{"compound": "zinc-blende gallium phosphide", "system": "Pd_Ga, N↑ − N↓ equivalent to 3 μB at q = 0 and 2 μB at q = -1", "method": "DFT (r2SCAN)", "remark": "the spin is unsure; from an extrapolated curve; such barriers missed their lab check, and real ones can be far lower", "classical barrier for electron capture at charge state 0 (configuration-coordinate diagram) [eV]": 2.09, "classical h⁺ capture barrier (CCD curve crossing, q_initial = -1) [eV]": 0.35}
{"compound": "rutile germanium dioxide", "system": "Al_Ge, N↑ − N↓ equivalent to 1 μB at q = 0 and 0 μB at q = -1", "method": "hybrid DFT (HSE06)", "remark": "such barriers missed their lab check, and real ones can be far lower", "classical barrier for electron capture at charge state 0 (configuration-coordinate diagram) [eV]": 0.86}
{"compound": "wurtzite zinc oxide", "system": "S_O, N↑ − N↓ equivalent to 0 μB at q = +2 and 1 μB at q = +1", "method": "HISS", "remark": "one charge is never the lowest (negative U); one vibration describes it poorly; such barriers missed their lab check, and real ones can be far lower", "classical h⁺ capture barrier (CCD curve crossing, q_initial = +1) [eV]": 0.99}
{"compound": "wurtzite AlN", "space_group": "P63mc", "system": "B on Al's site next to interstitial H, net spin 1 μB at charge 0 and 0 μB at charge -1, in a metastable form at charge 0", "method": "hybrid DFT (HSE06)", "remark": "one charge is never the lowest (negative U); from an extrapolated curve; such barriers missed their lab check, and real ones can be far lower", "classical h⁺ capture barrier (CCD curve crossing, q_initial = -1) [eV]": 0.37}
{"compound": "bixbyite indium oxide", "space_group": "Ia-3, No. 206", "system": "nearest-neighbor Zn_In–Hᵢ pair, 6-fold O-coordinated In site, mean distance 2.19 Å, total magnetic moment 1 μB for q = +1 and 0 μB for q = 0, metastable configuration for q = 0", "method": "DFT (r2SCAN)", "remark": "the host also self-traps holes; from an extrapolated curve; such barriers missed their lab check, and real ones can be far lower", "classical h⁺ capture barrier (CCD curve crossing, q_initial = 0) [eV]": 0.04, "ΔE_b for h⁺ capture (Marcus), initial charge state 0 [eV]": 0.05}
{"compound": "3C-SiC", "space_group": "F-43m", "system": "Zn on Si's site, net spin 1 μB at charge -1 and 0 μB at charge -2", "method": "hybrid DFT (HSE06)", "remark": "such barriers missed their lab check, and real ones can be far lower", "classical barrier for electron capture at charge state -1 (configuration-coordinate diagram) [eV]": 0.12, "Marcus barrier height for electron trapping at the defect with charge -1 [eV]": 0.18, "ΔE_b for h⁺ capture (Marcus), initial charge state -2 [eV]": 0.60}
{"compound": "alpha-alumina", "space_group": "R-3c, No. 167", "system": "nearest-neighbor C_Al–V_O pair, N↑ − N↓ equivalent to 1 μB at q = 0 and 2 μB at q = -1", "method": "HISS", "remark": "it has rearranged away from the named sites; one charge is never the lowest (negative U); the same atoms are lower as another defect; the carrier changes its orbital on the way; one vibration describes it poorly; from an extrapolated curve; such barriers missed their lab check, and real ones can be far lower", "classical barrier for electron capture at charge state 0 (configuration-coordinate diagram) [eV]": 0.04}
{"compound": "monoclinic hafnium oxide", "system": "nearest-neighbor Si_Hf–V_O pair, 3-fold Hf-coordinated O site, mean distance 2.08 Å, total magnetic moment 1 μB for q = +1 and 0 μB for q = 0, metastable configuration for q = 0", "method": "DD-r²SCAN", "remark": "one charge is never the lowest (negative U); the host also self-traps holes; such barriers missed their lab check, and real ones can be far lower", "classical h⁺ capture barrier (CCD curve crossing, q_initial = 0) [eV]": 2.28}
{"compound": "hexagonal lanthanum oxide", "system": "Bi_La, N↑ − N↓ equivalent to 1 μB at q = +1 and 0 μB at q = 0", "method": "HISS", "remark": "one charge is never the lowest (negative U); the host also self-traps holes; from an extrapolated curve; such barriers missed their lab check, and real ones can be far lower", "classical h⁺ capture barrier (CCD curve crossing, q_initial = 0) [eV]": 0.04}
{"compound": "diamond cubic silicon", "space_group": "Fd-3m, No. 227", "system": "nearest-neighbor Pt_Si–Fᵢ pair, μ_tot(q = 0) = 1 μB, μ_tot(q = -1) = 0 μB, q = 0 in a metastable atomic configuration", "method": "HISS", "remark": "from an extrapolated curve; such barriers missed their lab check, and real ones can be far lower", "classical barrier for electron capture at charge state 0 (configuration-coordinate diagram) [eV]": 0.47, "classical h⁺ capture barrier (CCD curve crossing, q_initial = -1) [eV]": 0.56}
{"compound": "rutile titanium dioxide", "space_group": "P4₂/mnm, No. 136", "system": "Ta_Ti, N↑ − N↓ equivalent to 0 μB at q = +1 and 1 μB at q = 0", "method": "HISS", "remark": "the carrier changes its orbital on the way; depends on the cell's size; from an extrapolated curve; such barriers missed their lab check, and real ones can be far lower", "classical barrier for electron capture at charge state +1 (configuration-coordinate diagram) [eV]": 0.02}
{"compound": "diamond (carbon)", "system": "Ti_C, N↑ − N↓ equivalent to 1 μB at q = +1 and 0 μB at q = 0", "method": "DFT (r2SCAN)", "remark": "one charge would lose its carrier to a band; such barriers missed their lab check, and real ones can be far lower", "classical h⁺ capture barrier (CCD curve crossing, q_initial = 0) [eV]": 0.26}
{"compound": "HZO (HfZrO₄)", "space_group": "Pc, No. 7", "system": "V_Hf, N↑ − N↓ equivalent to 1 μB at q = -1 and 0 μB at q = -2", "method": "DD-r²SCAN", "remark": "the host also self-traps holes; from an extrapolated curve; such barriers missed their lab check, and real ones can be far lower", "classical h⁺ capture barrier (CCD curve crossing, q_initial = -2) [eV]": 0.10}
{"compound": "monoclinic zirconia", "system": "Fe_Zr, N↑ − N↓ equivalent to 6 μB at q = +2 and 5 μB at q = +1", "method": "DFT (r2SCAN)", "remark": "the spin is unsure; one charge would lose its carrier to a band; the host also self-traps holes; from an extrapolated curve; such barriers missed their lab check, and real ones can be far lower", "classical h⁺ capture barrier (CCD curve crossing, q_initial = +1) [eV]": 0.28, "ΔE_b for h⁺ capture (Marcus), initial charge state +1 [eV]": 0.27}
{"compound": "β-Si3N4", "space_group": "P63/m", "system": "Ti on Si's site next to a vacancy of N, on the N site with 3 Si neighbours at a mean 1.74 Å, net spin 1 μB at charge -2 and 2 μB at charge -3", "method": "DD-r²SCAN", "remark": "the spin is unsure; such barriers missed their lab check, and real ones can be far lower", "classical barrier for electron capture at charge state -2 (configuration-coordinate diagram) [eV]": 0.02, "Marcus barrier height for electron trapping at the defect with charge -2 [eV]": 0.01}
{"compound": "antiferrodistortive strontium titanate", "system": "Os_Ti, N↑ − N↓ equivalent to 3 μB at q = +1 and 2 μB at q = 0", "method": "hybrid DFT (HSE06)", "remark": "the carrier changes its orbital on the way; depends on the cell's size; may include a distortion of the host itself; from an extrapolated curve; such barriers missed their lab check, and real ones can be far lower", "classical barrier for electron capture at charge state +1 (configuration-coordinate diagram) [eV]": 0.00}
{"compound": "rutile tin dioxide", "space_group": "P4₂/mnm, No. 136", "system": "Cd_Sn, N↑ − N↓ equivalent to 2 μB at q = 0 and 1 μB at q = -1", "method": "hybrid DFT (HSE06)", "remark": "the carrier changes its orbital on the way; from an extrapolated curve; such barriers missed their lab check, and real ones can be far lower", "classical barrier for electron capture at charge state 0 (configuration-coordinate diagram) [eV]": 0.70}
{"compound": "beta-Ga2O3", "space_group": "C2/m", "system": "Ca on Ga's site next to a vacancy of O, on the Ga site with 6 O neighbours at a mean 2.00 Å and the O site with 3 Ga neighbours at a mean 1.87 Å, net spin 1 μB at charge 0 and 0 μB at charge -1, in a metastable form at charge 0", "method": "DFT (r2SCAN)", "remark": "one charge is never the lowest (negative U); the host also self-traps holes; from an extrapolated curve; such barriers missed their lab check, and real ones can be far lower", "classical h⁺ capture barrier (CCD curve crossing, q_initial = -1) [eV]": 0.02}
{"compound": "wurtzite gallium nitride", "space_group": "P6₃mc, No. 186", "system": "nearest-neighbor Fe_Ga–V_N pair, μ_tot(q = +3) = 5 μB, μ_tot(q = +2) = 4 μB, q = +3 in a metastable atomic configuration", "method": "DFT (r2SCAN)", "remark": "one charge would lose its carrier to a band; such barriers missed their lab check, and real ones can be far lower", "classical h⁺ capture barrier (CCD curve crossing, q_initial = +2) [eV]": 0.64}
{"compound": "zinc-blende SiGe", "system": "nearest-neighbor P_Si–V_Ge pair, ordered alloy, total magnetic moment 0 μB for q = -1 and 1 μB for q = -2", "method": "hybrid DFT (HSE06)", "remark": "the same atoms are lower as another defect; such barriers missed their lab check, and real ones can be far lower", "classical barrier for electron capture at charge state -1 (configuration-coordinate diagram) [eV]": 0.01, "Marcus barrier height for electron trapping at the defect with charge -1 [eV]": 0.01, "ΔE_b for h⁺ capture (Marcus), initial charge state -2 [eV]": 1.60}
{"compound": "periclase (magnesium oxide)", "system": "Au_Mg, N↑ − N↓ equivalent to 2 μB at q = +1 and 1 μB at q = 0", "method": "DFT (r2SCAN)", "remark": "the spin is unsure; the carrier changes its orbital on the way; from an extrapolated curve; such barriers missed their lab check, and real ones can be far lower", "classical barrier for electron capture at charge state +1 (configuration-coordinate diagram) [eV]": 1.41}
{"compound": "HfSiO4", "space_group": "I41/amd", "system": "Sc on Hf's site, net spin 1 μB at charge 0 and 0 μB at charge -1", "method": "DD-r²SCAN", "remark": "the same atoms are lower as another defect; from an extrapolated curve; such barriers missed their lab check, and real ones can be far lower", "classical h⁺ capture barrier (CCD curve crossing, q_initial = -1) [eV]": 0.00, "ΔE_b for h⁺ capture (Marcus), initial charge state -1 [eV]": 0.01}
{"compound": "IGZO (InGaZnO₄)", "space_group": "P2/m, No. 10", "system": "nearest-neighbor N_O–V_Zn pair, ordered cation sublattice, O site of 3 In, 1 Zn neighbours (average 2.12 Å), on e⁻ capture the O site of 2 Ga, 2 Zn neighbours (average 1.99 Å), net spin 0 μB in the +3 state and 1 μB in the +2 state", "method": "hybrid DFT (HSE06)", "remark": "it has rearranged away from the named sites; the same atoms are lower as another defect; from an extrapolated curve; such barriers missed their lab check, and real ones can be far lower", "classical barrier for electron capture at charge state +3 (configuration-coordinate diagram) [eV]": 0.00, "Marcus barrier height for electron trapping at the defect with charge +3 [eV]": 0.00, "ΔE_b for h⁺ capture (Marcus), initial charge state +2 [eV]": 0.00}